Calculations on AlAs (space group F-43m) (in compression along [111], other stresses relaxed) with r²SCAN yield a separation of the aluminum–arsenic neighbours most extended by the load at 10% applied compressive strain of 2.443 Å, a separation of the aluminum–arsenic neighbours most extended by the load at 12% applied compressive strain of 2.443 Å, a separation of the aluminum–arsenic neighbours most extended by the load at 14% applied compressive strain of 2.444 Å, a separation of the aluminum–arsenic neighbours most extended by the load at 16% applied compressive strain of 2.447 Å and a separation of the aluminum–arsenic neighbours most extended by the load at 18% applied compressive strain of 2.450 Å.